Computed values

crystal	case	functional	remark	Hirshfeld charge on the Rh in the product [e]
gas-phase oxidative addition Rh(hfac)(CO) + H2O → RhH(hfac)(OH)(CO)	hfac: hexafluoroacetylacetonate	ωB97X-D3(BJ)	a species has a lower, rearranged form	0.47